Q: What does r2SCAN on r2SCAN+rVV10 geometries give for an O atom (in a molecule with no bond to the surface; bonded to C and Hf; accepting an H bond from O) of intact adsorbed Hf(MeCp)2Me(OMe) on silanol-terminated SiO2 (α-cristobalite, (101) face) with 4.9 single ≡Si–OH sites per nm² (coverage 0.61 per nm²)?
A: The ground-state partial charge on O from Bader analysis is -1.21 e, the Bader charge on core-ionised O, counting the hole's positive charge is -0.71 e and the number of electrons gained by the adsorbate on core-hole formation from Bader analysis, which overestimates the charge transfer is 0.08.